Calculated properties

PBEsol predicts that a substitutional Pd atom in Si (Ia-3, #206) (on 1 of 64 sublattice sites) has a substitution energy of -0.34 eV.
PBEsol predicts that Te substituting for V in Sr3V2O8 (R-3m) (1 in 4) has a substitution energy of 7.36 eV.
rVV10 predicts that a Ga-for-Ru substitution in L21 NbRu₂Al (on 1 of 16 sublattice sites) (remark: doubtful: it includes the strain energy of another functional's geometry) has a substitution energy of 1.94 eV.
PET-OMat-S (machine-learned potential) gives a Te-for-I substitution (site 1 of 2) in CsCrI₃ (Pbcn, #60) (on 1 of 24 sublattice sites) (remark: doubtful: a reported test of magnetic order or of stability may not show what is said of it) a substitution energy of 0.85 eV.
SevenNet-l3i5 (machine-learned potential) gives Cs substituting for Ba (next to 4 Cl and 2 Si) in Ba4SiCl4 (C2/m) (1 in 12) a substitution energy of 1.16 eV.
MACE-MPA-0+D3(BJ) (machine-learned potential) gives O substituting for N (site 1 of 2) in Al4N3P (Cmc21) (1 in 18) a substitution energy of -1.92 eV.
PET-OMAD-S (machine-learned potential) gives an As-for-Ge substitution in Y₃Al₄Ge₂ (P31m, #157) (on 1 of 6 sublattice sites) a substitution energy of -0.35 eV.
PET-OMat-S (machine-learned potential) predicts that a vanadium-for-Ta substitution (site 1 of 2) in Hf₃Ta₂NbC₆ (P3m1, #156) (on 1 of 6 sublattice sites) has a substitution energy of 0.81 eV.